According to SCAN, RuTi₃ [Fm3̄m, cubic] has a formation energy of -0.42 eV/atom.

According to DFT (PBEsol), SrMgZn2Si2 [P-3m1] has a resistivity at 300 K of 61.7 μΩ cm.

At the PET-OMat-S (machine-learned potential) level, SnNi₂Sb [P6̄m2, hexagonal] (remark: without LO-TO splitting) shows a highest zone-center phonon of 269 cm-1.

According to DFT (PBEsol), AlTa₇ [Cmmm, orthorhombic] (remark: without LO-TO splitting) has a highest zone-center phonon of 307 cm-1.

According to DFT (PBEsol), Cu₂MgSiS₂Se₂ [C2, monoclinic] has an electron effective mass of 0.17 m_e.

According to GFN1-xTB (tight binding), ZrW2S5Se [Cm] (at 4.5 GPa) (remark: without LO-TO splitting) has a highest zone-center phonon of 429 cm-1.

According to PET-OMAD-S (machine-learned potential), GeSi₁₁ [Pmm2, orthorhombic] has a formation energy of 0.00 eV/atom.

At the DFT (PBEsol) level, RhPtMo₂ [I4/mmm, tetragonal] shows a lowest optical phonon at the zone centre (negative if imaginary) of 126.7 cm⁻¹, a resistivity from phonons at 300 K (in the basal plane) of 12.43 μΩ cm, a resistivity from phonons at 300 K (along c) of 16.94 μΩ cm, an electron-phonon coupling constant λ of 0.551 and an electrons' mean free path at 300 K of 7.102 nm.

According to DFT (PBEsol), Pd₂LaSbAs [Cmcm, orthorhombic] (using the LaMn₂SbAs cell parameters) (remark: without LO-TO splitting) has a highest zone-center phonon of 234 cm-1.

According to DFT-LDA, Ga₂BaSi₂ [P3̄m1, trigonal] has a formation energy of -0.24 eV/atom.

According to SevenNet-0 (machine-learned potential), Al₂IrMo₅ [P4̄m2, tetragonal] has a formation energy of -0.35 eV/atom.

According to DFT (PBEsol), In₆Cd₃Hf₂La [C2/m, monoclinic] (using the LaHf₂Zn₃In₆ cell parameters) (remark: without LO-TO splitting) has a highest zone-center phonon of 210 cm-1.

At the HSE06 hybrid DFT level, AlZn₂CuSe₄ [I4̄2m, tetragonal] shows a calculated band gap of 2.25 eV.

At the DFT-LDA level, Ta₂Si [I4/mcm, tetragonal] (remark: without LO-TO splitting) shows a highest zone-center phonon of 449 cm-1.

According to PET-OMat-S (machine-learned potential), Ta₂HfN [P4/nmm, tetragonal] (under 6 GPa) has a volume of 14.8 Å³/atom.

According to DFT (PBEsol), InB3N4 [P-43m] has a bulk modulus of 278 GPa.